1. Hf₄SiP [#124], (101) facet, 10.1 Å film: DFT-PBEsol electronic DOS in a window of about ±0.2 eV centered on the Fermi energy 0.604 states/eV per atom
2. ZrNiGe [P4/nmm], (001) surface, 12.8 Å film: DFT-HSE06 electronic DOS in a window of about ±0.2 eV centered on the Fermi energy 0.214 states/eV per atom
3. Sc2AsSe [R-3m], (11-20) surface, 5.7 Å film: DFT-r2SCAN electronic DOS in a window of about ±0.2 eV centered on the Fermi energy 0.445 states/eV per atom
4. intermetallic Y₃RhIn₂Al₃ [#189]: MGGAC (remark: doubtful) electronic DOS in a window of about ±0.2 eV centered on the Fermi energy 0.349 states/eV per atom
5. hexagonal Ni₃In, (0001) facet, 8.3 Å film: HSE12s electronic DOS in a window of about ±0.2 eV centered on the Fermi energy 0.263 states/eV per atom, DOS spin polarization near EF -13.88 %, maximum spin magnetic moment on a single atom 0.988 Bohr magnetons
6. Sc₂GeN [#194]: DFT (LDA) electronic DOS in a window of about ±0.2 eV centered on the Fermi energy 0.299 states/eV per atom
7. intermetallic Cu₃Sn [#194]: DFT-r2SCAN electronic DOS in a window of about ±0.2 eV centered on the Fermi energy 0.249 states/eV per atom
8. intermetallic HfZrMoZn [#99], (110) facet, 4.8 Å film: DFT-HSE06 electronic DOS in a window of about ±0.2 eV centered on the Fermi energy 0.642 states/eV per atom
9. Mg2Pt3Pd8 [P-1], (010) surface, 11.8 Å film: DFT-r2SCAN electronic DOS in a window of about ±0.2 eV centered on the Fermi energy 1.201 states/eV per atom
10. Sc2Hf2Co3 [R-3m], (10-11) surface, 11.2 Å film: DFT-r2SCAN electronic DOS in a window of about ±0.2 eV centered on the Fermi energy 0.613 states/eV per atom
11. YPt₂GaSi (yttrium platinum gallium silicide) [#129], (100) facet, 6.2 Å film: DFT-PBEsol electronic DOS in a window of about ±0.2 eV centered on the Fermi energy 0.668 states/eV per atom
12. intermetallic Fe₄Co₃Pd [#139], (100) facet, 9.6 Å film: DFT-r2SCAN electronic DOS in a window of about ±0.2 eV centered on the Fermi energy 0.602 states/eV per atom, DOS spin polarization near EF -59.95 %, maximum spin magnetic moment on a single atom 3.284 Bohr magnetons
13. Ni₃GeSi [#187], (11-20) facet, 11.4 Å film: vdW-DF electronic DOS in a window of about ±0.2 eV centered on the Fermi energy 0.534 states/eV per atom
14. Ni₆SnSe₂ (nickel tin selenide) [#107], (100) facet, 5.5 Å film: DFT-r2SCAN electronic DOS in a window of about ±0.2 eV centered on the Fermi energy 0.799 states/eV per atom
15. ErSnGe (erbium tin germanide) [#63], (001) facet, 4.0 Å film: DFT-PBEsol electronic DOS in a window of about ±0.2 eV centered on the Fermi energy 2.550 states/eV per atom, DOS spin polarization near EF -87.99 %, maximum spin magnetic moment on a single atom 2.476 Bohr magnetons
16. intermetallic Pd₃InSn [#12], (100) facet, 4.9 Å film: DFT-HSE06 (remark: doubtful) electronic DOS in a window of about ±0.2 eV centered on the Fermi energy 0.507 states/eV per atom
17. intermetallic WCoNi₂ [#139]: r2SCAN-L electronic DOS in a window of about ±0.2 eV centered on the Fermi energy 0.791 states/eV per atom, average electron speed at the Fermi level 2.668 10⁵ m/s
18. ZrOsAs (zirconium osmium arsenide) [#189], (10-10) facet, 5.7 Å film: rev-vdW-DF2 electronic DOS in a window of about ±0.2 eV centered on the Fermi energy 0.686 states/eV per atom
19. L12 PdCu3 [Pm-3m], (311) surface, 4.4 Å film: r2SCAN+SOC (remark: doubtful) electronic DOS in a window of about ±0.2 eV centered on the Fermi energy 0.277 states/eV per atom
20. intermetallic Co₂NiCu [#119]: HSE12s electronic DOS in a window of about ±0.2 eV centered on the Fermi energy 0.150 states/eV per atom, DOS spin polarization near EF 38.09 %, maximum spin magnetic moment on a single atom 2.231 Bohr magnetons
21. intermetallic Mg₅Pt₃ [#140], (101) facet, 11.7 Å film: DFT-HSE06 (remark: doubtful) electronic DOS in a window of about ±0.2 eV centered on the Fermi energy 0.353 states/eV per atom
22. intermetallic CoPt₂Ni₄, (100) surface slab, about 8 Å thick (on the ordered crystal's own axes), with Pd for the outermost Pt: DFT-r2SCAN electronic DOS in a window of about ±0.2 eV centered on the Fermi energy 0.925 states/eV per atom, DOS spin polarization near EF -67.19 %, maximum spin magnetic moment on a single atom 2.130 Bohr magnetons
23. RbK2PtO4 [I-4m2]: DFT-PBEsol electronic DOS in a window of about ±0.2 eV centered on the Fermi energy 1.480 states/eV per atom, Hill-averaged shear modulus GH 19.66 GPa, isotropic Young's modulus in the Voigt–Reuss–Hill (VRH) scheme 50.23 GPa, single-crystal elastic constant C11 94.50 GPa, single-crystal elastic constant C12 40.07 GPa, single-crystal elastic constant C13 18.14 GPa
24. CaCoSb₂ (calcium cobalt antimonide), (101) surface slab, about 8 Å thick (on the ordered crystal's own axes): TASK electronic DOS in a window of about ±0.2 eV centered on the Fermi energy 0.555 states/eV per atom, DOS spin polarization near EF -15.36 %